1. Dy-doped layered hexagonal GaN (25% of cation sites, layers held flat), 0 GPa, Ga$_{36}$Dy$_{12}$N$_{48}$ quasirandom supercell, single configuration: r2SCAN meta-GGA (remark: not checked against measurements) energy relative to the wurtzite phase 327.9 meV per formula unit
2. Mg-doped layered hexagonal ZnO (33.3% of cation sites, layers held flat), 0 GPa, Zn$_{32}$Mg$_{16}$O$_{48}$ quasirandom supercell, single configuration: HSE06 on r2SCAN+rVV10 geometries (remark: not checked against measurements) energy relative to the wurtzite phase 67.4 meV per formula unit